DFT results

| Formula | Space group | System | Functional | Remark | Result |
|---|---|---|---|---|---|
| Na2CuBr3 | P-3m1, #164 | - | r2SCAN+D3(BJ) | - | electron effective mass 0.30 m_e |
| tantalum(IV) sulfide (TaS2) | - | isolated sheet | GGA-PBE | without LO-TO splitting | highest zone-center phonon 366 cm-1 |
| NaLiTaNbO6 | R3, #146 | -0.8% (0001) biaxial strain | GLLB-SC | - | calculated smallest direct gap 5.695 eV |
| P | Cmce | +0.8% biaxial strain in the (010) plane | PBE+D3(BJ) | - | density of states within about 0.2 eV of the Fermi level 0.041 states/eV per atom; energy relative to the unstrained cell 1.077 meV/atom; mean in-plane stress, positive in tension 1.338 GPa |
| Hg4CI4 | I4/mmm, #139 | - | DFT-LDA | - | density of states within about 0.2 eV of the Fermi level 0.414 states/eV per atom |
| SnMoSe4 | P-6m2, #187 | - | optB88-vdW | - | bulk modulus 40 GPa |
| Bi2Te3 | - | sheet | HSE | - | calculated band gap 1.46 eV |
| double perovskite MgBa2TeO6 | - | - | SevenNet-l3i5 (machine-learned potential) | - | formation energy -2.27 eV/atom |